DFT results

formula & space group & system & method & remark & result & lab value \\
\hline
SnPtS$_4$ & C2/m, #12 & - & PBE+D3(BJ) & - & mean distance between the sulfur site and the 3 closest atoms 2.485 Å & - \\
Si$_2$O$_3$H$_2$ & R-3, #148 & - & r2SCAN+D3(BJ) & - & average electron effective mass 1.25 m_e & - \\
antifluorite potassium hexachlorostannate & - & - & optB88-vdW & doubtful & hole effective mass (harmonic mean over directions) 1.525 m_e & - \\
TaNb$_2$AsO$_{10}$ & Pm, #6 & - & r2SCAN meta-GGA & - & theoretical direct band gap 1.205 eV & - \\
ordered Hf$_{0.25}$Ti$_{0.75}$O$_2$ & Cmmm, #65 & +1.5% biaxial strain in the (010) plane & GGA-PBE & - & hole effective mass (harmonic mean over directions) 2.618 m_e; total energy per atom referenced to zero strain 8.327 meV/atom; mean in-plane normal stress in the tension-positive convention 8.071 GPa & - \\
antimony selenide & Pnma, #62 & +2% uniaxial strain along [010] & HSE06@PBE & - & theoretical direct band gap 1.203 eV & unstrained Sb2Se3 (Pnma): smallest direct gap = 1.22 eV \\
NdTaO4 & P2/c & -1% biaxial strain in the (010) plane & PET-OMat-S (machine-learned potential) & - & total energy per atom referenced to zero strain 2.532 meV/atom; mean in-plane normal stress in the tension-positive convention -3.043 GPa & - \\
marcasite-type iron diphosphide & Pnnm, #58 & - & GGA-PBE & - & cell volume per atom 13 Å3/atom & - \\
Al$_3$As$_2$Sb & I-4m2, #119 & +2% biaxial strain in the (001) plane & r2SCAN meta-GGA & - & cell volume per atom 25 Å3/atom & - \\
ordered W$_{0.5}$Mo$_{0.5}$Te$_2$ & P-6m2, #187 & -1.6% biaxial strain in the (0001) plane & DFT-LDA & - & theoretical band-gap energy 0.6 eV & - \\
molybdenum ditelluride & Pa-3, #205 & - & GGA-PBEsol & - & density of states within about 0.4 eV of the Fermi energy 0.625 states/eV per atom; spin polarization near the Fermi level -51.00 %; maximum atom-resolved spin moment 1.788 Bohr magnetons & - \\
ordered Ta$_{0.5}$Nb$_{0.5}$Ru & P4/mmm, #123 & +1.6% biaxial strain in the (001) plane, other dimensions held & GGA-PBEsol & - & average nearest-neighbor distance ⟨d$_{NN}$⟩ 2.722 Å; shortest bond length from Ru to its first coordination sphere 2.684 Å; maximum first-shell bond length around ruthenium 3.138 Å & - \\
MnCoNi$_6$ & P4/mmm, #123 & - & MEAM (force field) & - & bulk elastic modulus 186 GPa & - \\
ordered Sn$_{0.5}$Ge$_{0.5}$Te & - & free-standing 2D crystal, +1% biaxial strain in its plane & GGA-PBEsol & without LO-TO splitting & maximum zone-center phonon frequency (no LO-TO splitting) 186 cm^-1 & - \\
silicon carbide & P6$_3$/mmc, #194 & -2% uniaxial strain along [11-20] & GGA-PBE & - & density of states within about 0.2 eV of the Fermi energy 0.114 states/eV per atom; total energy per atom referenced to zero strain 5.994 meV/atom; uniaxial stress (tension positive) -11.22 GPa & - \\
BaMn$_4$InO$_7$ & Cmc2$_1$, #36 & - & r2SCAN meta-GGA & - & maximum atom-resolved spin moment 4.300 Bohr magnetons & - \\